First-principles data

compound  space group  case  functional  result
Co6W7  R-3m  +2.4% biaxial strain parallel to (10-10), zero out-of-plane strain  r²SCAN  mean nearest-neighbor separation 2.505 Å; shortest center-to-vertex distance in the Co coordination polyhedron 2.355 Å; maximum distance from Co to its first-shell neighbors 2.983 Å
NbO5Ta  Pm  -  GW (G0W0@PBE)  calculated direct gap Eg,dir 3.661 eV
Ca2Sc2O5  Pbam  at 6 GPa  OFR2  cell volume per atom 12.2 Å^3/atom
Al2Co6GaZn3  Cmmm  -  PBEsol  K0 192 GPa